- Cd5ZnSSe5 (P3m1), -3% biaxial strain in the (0001) plane, other dimensions held: HSE06 computed Eg 1.59 eV
- HfZrSi4C6 (Cm), (001)-plane biaxial strain: +2%, cell clamped out of plane: HSE06 computed Eg 1.29 eV
- Ru5Ni2Si2Ge2 (P3m1): PBEsol+DMFT computed Eg 0.00 eV
- CS2 (P42/mnm), at 4 GPa: HSE06+D3 computed Eg 2.92 eV